Calculated properties

* pristine Ir(111), surface Ir atom (bonded to 9 Ir, and to C and Co of the adsorbate; 0.1 Å above the adsorbate-free surface's top heavy atom; one of 3 alike) beside intact adsorbed dicobalt hexacarbonyl tert-butylacetylene, surface concentration Γ = 0.63 nm⁻²: RPBE ΔSCF on r2SCAN+rVV10 geometries (remark: its lab check passed, but had no case like this; partly dissociated, with a bond stretched by over 18%; at best metastable, as a reacted form is lower) EB(Ir 4f7/2) (EF = 0, calibrated to one experimental line) 60.69 eV, ΔBE(Ir 4f7/2) vs. the substrate peak -0.12 eV